Compound  System  Functional  Longest C-C bond length within the adsorbate [Å]  Longest Ir-C bond length within the adsorbate [Å]  C-H bond length within the adsorbate [Å]
Ir(EtCp)(cod) adsorbed on Ir(111) precovered with 3.7 CO per nm²  1.61 nm² cell, cod: 1,5-cyclooctadiene  rev-vdW-DF2  1.54  2.28  1.14